Simulation summary

scission of surface-bound CHCHC into surface-bound CHC and CH on Ru(0001); RPBE//rev-vdW-DF2 (remark: not checked against measurements); reaction energy (each species adsorbed separately): -0.25 eV
clean Si(111)-2×2 with adatoms, band of the Si-H stretch of SiH bonded to four Si (one mode per cell) at the reacting site after the step SnH4(g) → SnH3* + H* (at an adatom and the nearest rest atom (bare Si and bare Si)), 1.5 nm² cell; PBEsol (remark: the product may have lower forms); harmonic wavenumber: 2050 cm-1
gas-phase reaction Pt(CH3)3Cp → Pt(CH3)2Cp + CH3; ωB97M-V//PBE0-D3(BJ) (remark: not checked against measurements); reaction enthalpy at 298 K: 215.8 kJ/mol
freestanding HfO$_2$ membrane with (101) faces and 7 cation layers, derived from the polar oIII polymorph (Pca2_1), uncapped clean surfaces, c-axis polar; HSE06 on r2SCAN+rVV10 geometries (remark: not checked against measurements; includes the effect of the field from its faces' net charge; it may have no barrier to the lower form; only metastable); excess energy per surface area (mean of both faces, relative to the crystal): 1.895 J/m²; energy relative to the bulk monoclinic (P21/c) phase: 687.5 meV per cation
Ta(NtBu)(NEtMe)3 adsorbed on α-cristobalite SiO2(101) with 4.9 single silanols per nm², coverage 0.61 per nm², intact; ωB97M-V//r2SCAN+rVV10 (remark: the same calculation in r2SCAN+rVV10 missed its lab check); adsorption energy (negative if bound): -1.17 eV
reaction Mo(CH2CHCH2)Cp(CO)2* → Mo(cyclo[CCHCHCHCH])(CH2CHCH2)(CO)2* + H* on Mo(110); r2SCAN+rVV10//rev-vdW-DF2 (remark: this method puts whole depositions too far uphill); reaction energy (each species adsorbed separately): -0.73 eV
methyl-terminated OSG (SiCOH) with Me/Si = 1.0 (Si$_{22}$C$_{22}$O$_{33}$H$_{66}$ cell), one CH4 molecule, at the limiting aperture of a single model cell, centered 1.76 Å from the closest atom of the undeformed glass, with a nearest contact of 2.08 Å from diffusant H to network H; transition-state theory on r2SCAN+rVV10 (remark: not checked against measurements; the glass is a bond-switching model; the gas only turns or shifts at the saddle; a lower path may be missing; the top is approximate, as no saddle converged; uncertain by an order of magnitude or more; a real film may be far more permeable); log10 of the permeability in mol/(m s Pa) (that cell's, dilute gas, 25 °C): -24.9; log10 of the permeability in mol/(m s Pa) (that cell's, dilute gas, 200 °C): -21.2; log10 of the permeability in mol/(m s Pa) (that cell's, dilute gas, 400 °C): -19.1
a-In$_2$O$_3$, O atom (neighbours In at 2.10 Å (which has 5 O), In at 2.25 Å (6 O), In at 2.25 Å (6 O), In at 2.30 Å (6 O)), melt-quench model no. 1, without defects; LAK ΔSCF on r2SCAN geometries (remark: not checked against measurements; a learned potential made the glass); core-level O 1s binding-energy shift (relative to its element's mean in the defect-free film): -0.01 eV
a-InGaZnO$_4$, Zn atom (with a share of the trapped electrons; neighbours O at 1.96 and 2.00 Å; nearest metal Ga at 2.49 Å; 1.65 Å from the defect) at an O vacancy (charge 0; the missing O was bonded to 2 Ga and 2 Zn; nearest metals Ga at 1.4 Å, Zn at 1.6 Å, Zn at 2.3 Å, Ga at 2.4 Å and Zn at 3.5 Å); r²SCAN (remark: a learned potential made the glass); gain of s electrons in the atom's sphere (relative to the same atom without the defect): 0.11
bare W(110) surface, inhibitor layer of trimethoxy(phenyl)silane (bound by SiPh(OMe)3 → SiC9H13O3* + ½ H2), lateral cell area: 1.48 nm²; RPBE//r2SCAN+rVV10 (remark: r2SCAN+rVV10 missed its lab check on layers' densities and losses); reaction energy per added molecule (from 0 to 0.7 per nm²): -0.63 eV
α-quartz GeO$_2$, P$_\text{O}$; DD-RSH-CAM; distance from the P atom to its nearest neighbour, Ge (charge 0): 2.22 Å; displacement of the P atom from the lattice site (charge 0): 0.75 Å; distance from the P atom to its nearest neighbour, Ge (charge -1): 2.17 Å; displacement of the P atom from the lattice site (charge -1): 0.80 Å
adlayer of Cp on Si-terminated C54-TiSi2(111), simulation cell of 1.82 nm² in the surface plane; optB88-vdW//rev-vdW-DF2 (remark: not checked against measurements; lies above a mixture of thinner and denser layers in rev-vdW-DF2); mean formation energy per adsorbate (2.8 per nm², against CH4(g) and H2(g)): 5.50 eV